First-principles data

Crystal	Space group	Case	Method	Distance between Pd and its nearest neighbor O in the +1 charge state [angstrom]	off-center displacement of Pd (charge state +1) [angstrom]	Distance between Pd and its nearest neighbor O in the 0 charge state [angstrom]	off-center displacement of Pd (charge state 0) [angstrom]	Distance between Pd and its nearest neighbor O in the -1 charge state [angstrom]	off-center displacement of Pd (charge state -1) [angstrom]
TiZrPb₂O₆	R3m, #160	substitutional Pd impurity at the Pb site, Wyckoff 3a site, 9-fold coordinated by O, mean neighbour distance 2.77 Å	r2SCAN	1.92	1.37	2.03	1.49	2.18	1.43